DFT results

* Zn₅S₃SeTe in Imm2, No. 44: HSE06 (remark: doubtful) hole effective mass (harmonic mean over directions) 0.482 m_0
* ordered SnSe₀.₅S₁.₅ in R-3m, No. 166, +2.4% biaxial strain in the (0001) plane: r2SCAN E_strained − E_unstrained 8.027 meV per atom, average in-plane stress (tensile positive) 2.089 GPa
* InGa4N4Sb in Cm: PET-OMAD-S (machine-learned potential) bulk modulus 122 GPa
* Li₃FrS₂ in P-3m1, No. 164, -1% biaxial strain in the (10-10) plane: HSE06 computed min. direct gap 3.704 eV